DFT results

an N dangling bond (backed by two Si and one Ga) with added F near the interface of Si3N4 on the polar faces of Al0.25Ga0.75N, 1.4 Å into the amorphous Si3N4 from interface 1, the metal face, (0001), of Al0.25Ga0.75N against Si3N4; DFT-HSE06 (remark: one site in one model; a lower structure may be missing; the passivant doesn't stay bonded at the defect; the defect moves or rebonds away from this site; this method missed its lab check); E_t − E_v (-1/-2), Al₀.₂₅Ga₀.₇₅N: 2.71 eV
Al_Si defect near the interface of SiO₂ with the polar faces of Al₀.₂₅Ga₀.₇₅N, interface 1, a-SiO₂ on the metal face of Al₀.₂₅Ga₀.₇₅N(0001), 1.7 Å into the SiO₂, site coordinated by 4 O; DFT-HSE06 (remark: one site in one model; this method missed its lab check); E_t − E_v (0/-1), Al₀.₂₅Ga₀.₇₅N: 0.94 eV; conduction band minimum of Al₀.₂₅Ga₀.₇₅N minus the (0/-1) charge transition level: 2.78 eV; Fermi level above the amorphous SiO₂ VBM at which charge states 0 and -1 have equal formation energy: 1.94 eV; E_c − E(0/-1), amorphous SiO₂: 5.53 eV
O vacancy with 2 N in place of 2 O beside it near the interface of Al2O3 on Al0.25Ga0.75N(0001), depth 0.8 Å in a-Al₂O₃ from interface 1 with the Ga face (0001) of Al₀.₂₅Ga₀.₇₅N; TASK (remark: one site in one model; a metastable level in HSE06; the same calculation in HSE06 missed its lab check); E_t − E_v (0/-1), Al₀.₂₅Ga₀.₇₅N: 3.21 eV; E_t − E_v (-1/-2), Al₀.₂₅Ga₀.₇₅N: 3.05 eV